DFT results

F-covered monoclinic ZrO2(-111), 18.0 F atoms/nm², reaction Zr* + 4 F* + Ga(NMe2)3(g) → Zr vacancy + ZrF3(NMe2)(g) + GaF(NMe2)2(g) at a top Zr atom (originally bonded to 6 F; already out on the surface, 6.4 Å from its lattice site), reconstructed surface, 1.33 nm² cell
functional: HSE06-D3(BJ)//r²SCAN+rVV10
remark: r2SCAN+rVV10 missed its lab check on which materials etch; the surface has many rebuilt forms, and lower ones may exist; the surface is metastable, as it has a lower form
overall reaction energy per removed atom: 2.84 eV